{"compound": "Cs2NaTlF6", "space_group": "Fm-3m", "method": "DFT-r2SCAN", "electron band mass [m₀]": 0.85}
{"compound": "PbGeO3", "space_group": "R-3", "method": "r²SCAN+rVV10", "electron band mass [m₀]": 0.92}